Calculated properties

Calculations on orthorhombic Zr$_{2}$Ta$_{2}$CoIrSi$_{4}$ (space group C222, no. 21) with DFT-LDA (remark: doubtful: it includes the strain energy of another functional's geometry) yield an energy of mixing from ZrTaCoSi2 and ZrTaIrSi2 in the I-4m2 structure of -8.498 meV/atom.